Calculated properties

We ran GGA-PBEsol on CsF6GaSn (P1, No. 1) (uniaxially strained by -3.6% along [001], zero transverse strain) (remark: doubtful) and found that its avg. NN distance r_NN is 2.052 Å and its distance from fluorine to the closest atom in its first coordination shell is 1.845 Å.
When 2H-silicon carbide (applied [11-20]–[1-100] shear of +2.25%) is calculated with r²SCAN, the avg. NN distance r_NN is 1.875 Å, the distance from silicon to the closest atom in its first coordination shell is 1.875 Å and the maximum first-shell Si–neighbour separation r_max is 1.897 Å.
When InPt2Zn (Pmm2, No. 25) ((010) plane strained biaxially by +1%, remaining dimensions unchanged) is calculated with r²SCAN, the avg. NN distance r_NN is 2.744 Å, the distance from indium to the closest atom in its first coordination shell is 2.782 Å and the maximum first-shell In–neighbour separation r_max is 3.092 Å.
We ran r²SCAN on CaCo2O6 (P-31m, No. 162) ([11-20] axis strained uniaxially by +1.5%) (remark: doubtful: the cells may differ in a second way, such as a distortion that only some of them made, so their differences needn't come from the stated change) and found that its avg. NN distance r_NN is 1.869 Å, its distance from cobalt to the closest atom in its first coordination shell is 1.805 Å and its maximum first-shell Co–neighbour separation r_max is 1.841 Å.
We ran r²SCAN on AuGeSc (F-43m, No. 216) (uniaxially strained by +1.6% along [111], zero transverse strain) and found that its avg. NN distance r_NN is 2.709 Å, its distance from scandium to the closest atom in its first coordination shell is 2.713 Å and its maximum first-shell Sc–neighbour separation r_max is 2.724 Å.
We ran r²SCAN on hexagonal cadmium telluride ((11-20) plane strained biaxially by +1.5%, remaining dimensions unchanged) and found that its avg. NN distance r_NN is 2.864 Å, its distance from cadmium to the closest atom in its first coordination shell is 2.864 Å and its maximum first-shell Cd–neighbour separation r_max is 2.877 Å.
When Cu2NiW (Pmmm, No. 47) (in the WPt2Ni lattice) is calculated with r²SCAN, the avg. NN distance r_NN is 2.634 Å and the mean bond length between the Cu site and its 12 nearest neighbours is 2.714 Å.
We ran GGA-PBEsol on AgAu3Li4Se4 (C2/m, No. 12) (in the Li4AgAu3S4 lattice) and found that its avg. NN distance r_NN is 2.402 Å and its mean bond length between the Se site and its 6 nearest neighbours is 2.417 Å.
When Rb4AuHCl2 (P2/m) (on the lattice of Cs4AuHCl2) is calculated with HSE, the avg. NN distance r_NN is 3.481 Å and the mean bond length between the Rb site and its 6 nearest neighbours is 3.523 Å.
When Na8SF6 (R-3) (on the lattice of Ag8SF6) is calculated with r²SCAN, the avg. NN distance r_NN is 2.204 Å and the average Na-site bond length (first coordination sphere) is 2.158 Å.
When In2IrLi (Fm-3m, No. 225) (in the IrRhIn2 lattice) is calculated with r²SCAN, the avg. NN distance r_NN is 2.784 Å and the mean bond length between the Li site and its 8 nearest neighbours is 2.784 Å.
We ran GGA-PBEsol on AgCo2Y (P4/mmm, No. 123) (in the ScCo2Ag lattice) and found that its avg. NN distance r_NN is 2.668 Å and its mean bond length between the Y site and its 12 nearest neighbours is 2.691 Å.
When Al2B2O7Sr (R32, No. 155) (in the CaAl2B2O7 lattice) is calculated with r²SCAN, the avg. NN distance r_NN is 1.527 Å and the mean bond length between the Sr site and its 6 nearest neighbours is 2.463 Å.
When Ga5Sb3Se3 (Pmm2, No. 25) (in the Al5Sb3Se3 lattice) is calculated with HSE, the avg. NN distance r_NN is 2.482 Å and the mean bond length between the Ga site and its 4 nearest neighbours is 2.569 Å.
We ran r²SCAN on AlIn2Mg (F222, No. 22) (remark: doubtful: the k-mesh, or the interpolation on it, may be too coarse) and found that its avg. NN distance r_NN is 3.062 Å.
We ran r²SCAN on AlF6Sc (Fm-3m, No. 225) (in the YAlF6 lattice) and found that its avg. NN distance r_NN is 1.902 Å and its mean bond length between the Sc site and its 6 nearest neighbours is 2.101 Å.